Within RPBE, an isolated Ag adatom on Mo(211) (remark: the same calculation in r2SCAN+rVV10 missed its lab check on barriers) is found to have a ΔE_hop, easy direction of 0.169 eV and a second-lowest directional hopping barrier for surface diffusion of 0.609 eV.